Computed values

Q: What does r²SCAN+rVV10 on r²SCAN geometries give for cleavage on the (210) plane of MgO (space group Fm-3m) (cut between atomic planes 0.94 Å apart, with Mg and O outermost on both sides, reconstructed in a cell of 4.20 × 9.38 Å) (remark: not checked against measurements)?
A: The relaxed work of separation (both faces together, for the lowest structure found in r2SCAN) is 3.66 J/m².

Task: estimate the HSE06 on r²SCAN geometries result for cleavage on the (001) plane of HfO2 (space group P2_1/c) (baddeleyite structure, axes a < b < c, β = 100°, cut between atomic planes 0.21 Å apart, with O outermost on both sides, reconstructed in a cell of 5.11 × 10.36 Å) (remark: not checked against measurements).
Answer: relaxed work of separation (both faces together, for the lowest structure found in r2SCAN) 3.03 J/m²

Task: estimate the PBEsol on rescaled r²SCAN geometries result for cleavage on the (0001) plane of Bi (space group R-3m) (A7 crystal structure, cut where the interlayer distance is 2.53 Å) (remark: not checked against measurements).
Answer: relaxed work of separation (both faces together, in the 1×1 cell) 0.547 J/m², rigid work of separation (both faces together, unrelaxed) 0.545 J/m² and peak traction (in rigid separation, estimated at r2SCAN's peak opening) 3.10 GPa

Q: What does RPBE on rescaled r²SCAN geometries give for cleavage through a sheet of Li on Ru sites in the (0001) plane of Ru (space group P6_3/mmc) (3.95 Li atoms/nm² (1 per 4 primitive surface cells), charge-neutral supercell, cleaved between atomic layers 2.13 Å apart) (remark: not checked against measurements)?
A: The relaxed work of separation (both faces together) is 4.14 J/m².

Q: What does r²SCAN give for cleavage on the (101) plane of NiSi (space group Pnma) (isostructural with MnP, b axis shortest and c longest, split between layers 0.71 Å apart to give two silicon-terminated surfaces) (remark: not checked against measurements)?
A: The relaxed work of separation (both faces together, in the 1×1 cell) is 3.76 J/m², the rigid work of separation (both faces together, unrelaxed) is 4.15 J/m², the peak traction (in rigid separation) is 32.1 GPa, the opening at the peak traction is 0.6 Å and the rigid work of separation per broken bond is 0.55 eV.

Task: estimate the PBEsol on rescaled r²SCAN geometries result for cleavage on the (10-10) plane of TaN (space group P-6m2) (isostructural with WC, split between atomic planes initially 1.70 Å apart, exposing N on one face and Ta on the opposite face) (remark: not checked against measurements).
Answer: relaxed work of separation (both faces together, in the 1×1 cell) 4.22 J/m², rigid work of separation (both faces together, unrelaxed) 6.84 J/m² and peak traction (in rigid separation, estimated at r2SCAN's peak opening) 62.8 GPa

Q: What does RPBE on rescaled r²SCAN geometries give for cleavage through a sheet of interstitial H in the (111) plane of Al (space group Fm-3m) (H areal density 29.04 nm⁻², i.e. 2 per 2D primitive cell, uncharged cell, interlayer spacing 2.30 Å at the cut) (remark: not checked against measurements; the guests by themselves already part the crystal)?
A: The relaxed work of separation (both faces together) is -1.215 J/m².

Q: What does PBEsol on rescaled r²SCAN geometries give for cleavage on the (10-10) plane of SiC (space group P6_3mc) (4H structure, split between atomic planes spaced by 0.89 Å, each face exposing both silicon and carbon) (remark: not checked against measurements; may be of another magnetic state)?
A: The relaxed work of separation (both faces together, in the 1×1 cell) is 6.19 J/m², the rigid work of separation (both faces together, unrelaxed) is 7.34 J/m² and the peak traction (in rigid separation, estimated at r2SCAN's peak opening) is 54.5 GPa.

Task: estimate the r²SCAN result for cleavage on the (110) plane of Cu (space group Fm-3m) (bulk interplanar distance at the cut d = 1.26 Å) (remark: not checked against measurements).
Answer: relaxed work of separation (both faces together, in the 1×1 cell) 3.66 J/m², rigid work of separation (both faces together, unrelaxed) 3.77 J/m², peak traction (in rigid separation) 22.5 GPa, opening at the peak traction 0.56 Å and rigid work of separation per broken bond 0.35 eV

Q: What does r²SCAN give for cleavage on the (211) plane of ZrC (space group Fm-3m) (a cut that shares one atomic plane's atoms between the two sides, with C outermost on one side and Zr on the other) (remark: not checked against measurements; may depend on the slab's thickness; a molecule has left the face, so the crystal has begun to decompose; r2SCAN probably overstates the clean faces' magnetism)?
A: The relaxed work of separation (both faces together, in the 1×1 cell) is 5.62 J/m².

Task: estimate the r²SCAN+rVV10 on r²SCAN geometries result for cleavage on the (101) plane of Pt2Si (space group I4/mmm) (cut between atomic planes 1.64 Å apart, with Pt outermost on both sides) (remark: not checked against measurements).
Answer: relaxed work of separation (both faces together, in the 1×1 cell) 3.40 J/m², rigid work of separation (both faces together, unrelaxed) 3.92 J/m² and peak traction (in rigid separation, estimated at r2SCAN's peak opening) 26.4 GPa

Q: What does r²SCAN give for cleavage on the (110) plane of MgF2 (space group P4_2/mnm) (rutile structure, cleaved between atomic layers 0.69 Å apart, both surfaces F-terminated) (remark: not checked against measurements)?
A: The relaxed work of separation (both faces together, in the 1×1 cell) is 1.593 J/m², the rigid work of separation (both faces together, unrelaxed) is 1.992 J/m², the peak traction (in rigid separation) is 14.9 GPa, the opening at the peak traction is 0.4 Å and the rigid work of separation per broken bond is 1.23 eV.

Q: What does r²SCAN+rVV10 on r²SCAN geometries give for cleavage on the (100) plane of PbTe (space group Fm-3m) (cleavage across an interplanar gap of 3.27 Å, exposing Pb and Te atoms on each side) (remark: not checked against measurements)?
A: The relaxed work of separation (both faces together, in the 1×1 cell) is 0.681 J/m², the rigid work of separation (both faces together, unrelaxed) is 0.792 J/m² and the peak traction (in rigid separation, estimated at r2SCAN's peak opening) is 4.71 GPa.

Task: estimate the r²SCAN result for cleavage on the (100) plane of RuAl (space group Pm-3m) (cut between atomic planes 1.49 Å apart, with Ru outermost on one side and Al on the other, reconstructed in a cell of 4.22 × 4.22 Å) (remark: not checked against measurements; r2SCAN probably overstates the clean faces' magnetism).
Answer: relaxed work of separation (both faces together, for the lowest structure found in r2SCAN) 5.52 J/m²

Task: estimate the HSE06 on r²SCAN geometries result for cleavage on the (01-12) plane of AlN (space group P6_3mc) (wurtzite structure, a corrugated cut whose sides interlock by 0.61 Å, with N outermost on both sides) (remark: not checked against measurements; may depend on the slab's thickness).
Answer: relaxed work of separation (both faces together, in the 1×1 cell) 7.54 J/m²

Q: What does r²SCAN give for cleavage on the (0001) plane of SiO2 (space group P3_121) (α-quartz structure, cut between atomic planes 0.54 Å apart, with O outermost on both sides, reconstructed in a cell of 4.91 × 8.51 Å) (remark: not checked against measurements; may depend on the slab's thickness; the slab may have begun to change phase, so it may depend on the thickness)?
A: The relaxed work of separation (both faces together, for the lowest structure found in r2SCAN) is 1.162 J/m².

Q: What does HSE06 on r²SCAN geometries give for cleavage on the (110) plane of GaAs (space group F-43m) (cleavage across an interplanar gap of 2.00 Å, exposing Ga and As atoms on each side) (remark: not checked against measurements)?
A: The relaxed work of separation (both faces together, in the 1×1 cell) is 1.341 J/m².

Q: What does r²SCAN on rescaled PBEsol geometries give for cleavage through a sheet of Se on Co sites in the (0001) plane of Co (space group P6_3/mmc) (4.78 Se atoms/nm² (1 per 4 primitive surface cells), charge-neutral supercell, cleaved between atomic layers 1.98 Å apart) (remark: not checked against measurements)?
A: The relaxed work of separation (both faces together) is 2.65 J/m².

Q: What does PBEsol give for cleavage through a sheet of Sb on Fe sites in the (110) plane of Fe (space group Im-3m) (4.55 Sb atoms/nm² (1 per 4 primitive surface cells), charge-neutral supercell, cleaved between atomic layers 1.97 Å apart) (remark: not checked against measurements)?
A: The relaxed work of separation (both faces together) is 4.01 J/m².

Task: estimate the PBEsol result for the C54 TiSi2(001) / about 10 Å of melt-quenched TaN / C54 TiSi2(001) junction (the lowest in energy of 3 small samples, listed from the bottom up, close-packed rows parallel, with a the shortest axis and c the longest) (remark: the same calculation in r2SCAN missed its lab check; a learned potential made the glass; the parted faces rebuild).
Answer: relaxed work of separation (at the weakest rigid cut) 3.32 J/m²

Task: estimate the r²SCAN+rVV10 on r²SCAN geometries result for cleavage on the (100) plane of SrTiO3 (space group Pm-3m) (cubic perovskite structure, cut between atomic planes 1.95 Å apart, with Sr and O outermost on one side and Ti and O on the other) (remark: not checked against measurements; in r2SCAN the structure is unstable, or nearly so, even before it's strained; may depend on the slab's thickness).
Answer: relaxed work of separation (both faces together, in the 1×1 cell) 2.86 J/m² and rigid work of separation (both faces together, unrelaxed) 3.25 J/m²

Task: estimate the PBEsol on rescaled r²SCAN geometries result for cleavage on the (10-10) plane of WC (space group P-6m2) (isostructural with WC, split between atomic planes initially 1.68 Å apart, exposing C on one face and W on the opposite face) (remark: not checked against measurements).
Answer: relaxed work of separation (both faces together, in the 1×1 cell) 7.60 J/m², rigid work of separation (both faces together, unrelaxed) 8.69 J/m² and peak traction (in rigid separation, estimated at r2SCAN's peak opening) 69.0 GPa

Q: What does r²SCAN give for cleavage on the (101) plane of WSi2 (space group I4/mmm) (C11b structure, cut between atomic planes 0.98 Å apart, with Si outermost on both sides) (remark: not checked against measurements)?
A: The relaxed work of separation (both faces together, in the 1×1 cell) is 4.55 J/m², the rigid work of separation (both faces together, unrelaxed) is 4.85 J/m², the peak traction (in rigid separation) is 41.6 GPa, the opening at the peak traction is 0.55 Å and the rigid work of separation per broken bond is 0.59 eV.

Task: estimate the PBEsol on rescaled r²SCAN geometries result for cleavage on the (100) plane of PtAl2 (space group Fm-3m) (fluorite-type structure, cut between atomic planes 1.47 Å apart, with Pt outermost on one side and Al on the other) (remark: not checked against measurements).
Answer: relaxed work of separation (both faces together, in the 1×1 cell) 3.82 J/m², rigid work of separation (both faces together, unrelaxed) 3.99 J/m² and peak traction (in rigid separation, estimated at r2SCAN's peak opening) 22.9 GPa